DFT results

non-polar orthorhombic (Pbcn) HfO2 with Ce on 12.5% of the cation sites, with the dopants clustered on neighbouring sites (stress-free, Hf28Ce4O64 cell) was studied in HSE06 on r2SCAN+rVV10 geometries (remark: not checked against measurements), where its highest occupied level relative to that of the polar Pca2_1 phase, aligned at the anions equals -0.31 eV and its ΔE_CBM vs polar Pca21 phase (anion alignment) equals -0.18 eV.

P21/c HfO2 with 12.5% of the cations replaced by Y and 12.5% by Ta (stress-free, one quasi-random Hf24Y4Ta4O64 cell) was studied in HSE06 on r2SCAN+rVV10 geometries (remark: not checked against measurements), where its highest occupied level relative to that of the polar Pca2_1 phase, aligned at the anions equals 0.02 eV and its ΔE_CBM vs polar Pca21 phase (anion alignment) equals -0.20 eV.

antipolar orthorhombic (Pbca) ZrO2 doped with 18.8 cat.% Gd, charge-compensated by oxygen vacancies on 4.69% of the O sites (stress-free, one quasi-random Zr26Gd6O61 cell) was studied in HSE06 on r2SCAN+rVV10 geometries (remark: not checked against measurements; the polar phase is strongly distorted; a more distorted form of the stress-free polar phase is lower; the antipolar phase is strongly distorted; a more distorted form of the stress-free antipolar phase is lower; 4f levels left out), where its highest occupied level relative to that of the polar Pca2_1 phase, aligned at the anions equals -0.01 eV and its ΔE_CBM vs polar Pca21 phase (anion alignment) equals -0.08 eV.

Within HSE06 on r2SCAN+rVV10 geometries, P21/c monoclinic HfO2 with 12.5% Y and 6.25% Ge cation-site substitution and 3.12% compensating O-site vacancies (stress-free, one quasi-random Hf26Y4Ge2O62 cell) (remark: not checked against measurements) is found to have a highest occupied level relative to that of the polar Pca2_1 phase, aligned at the anions of 0.12 eV and a ΔE_CBM vs polar Pca21 phase (anion alignment) of 0.05 eV.

Within HSE06 on r2SCAN+rVV10 geometries, monoclinic (P21/c) ZrO2 with Al on 6.25% of the cation sites, Ce on 3.12% of the cation sites and compensating vacancies on 1.56% of the O sites (stress-free, one quasi-random Zr29Al2CeO63 cell) (remark: not checked against measurements) is found to have a highest occupied level relative to that of the polar Pca2_1 phase, aligned at the anions of -0.06 eV and a ΔE_CBM vs polar Pca21 phase (anion alignment) of 0.38 eV.

P21/c monoclinic HfO2 with 3.12% Al and 3.12% Gd cation-site substitution and 1.56% compensating O-site vacancies (stress-free, one quasi-random Hf30AlGdO63 cell) was studied in HSE06 on r2SCAN+rVV10 geometries (remark: not checked against measurements; 4f levels left out), where its highest occupied level relative to that of the polar Pca2_1 phase, aligned at the anions equals -0.02 eV and its ΔE_CBM vs polar Pca21 phase (anion alignment) equals 0.18 eV.

Ge-doped tetragonal ZrO2 (P42/nmc) with 9.38% of the cation sites substituted (stress-free, one quasi-random Zr29Ge3O64 cell) was studied in HSE06 on r2SCAN+rVV10 geometries (remark: not checked against measurements; the polar phase is strongly distorted), where its highest occupied level relative to that of the polar Pca2_1 phase, aligned at the anions equals -0.03 eV and its ΔE_CBM vs polar Pca21 phase (anion alignment) equals 0.17 eV.

Within HSE06 on r2SCAN+rVV10 geometries, the antipolar Pbca phase of HfO2 with 6.25% of the cations replaced by La, another 6.25% by Al and 3.12% of the O atoms removed for charge compensation (stress-free, one quasi-random Hf28La2Al2O62 cell) (remark: not checked against measurements; the polar phase is strongly distorted) is found to have a highest occupied level relative to that of the polar Pca2_1 phase, aligned at the anions of -0.02 eV and a ΔE_CBM vs polar Pca21 phase (anion alignment) of 0.32 eV.